{"formula": "gallium(III) arsenide", "case": "Cl atom occupying an As lattice site (Cl_As), charge 0, atom: As with 4 Ga at 2.46 to 2.79 Å, 3.8 Å from the defect", "xc": "DFT-r2SCAN", "Bader charge of As (ground state) [e]": -0.63, "change in the Bader charge of As (from the perfect crystal) [e]": 0.04}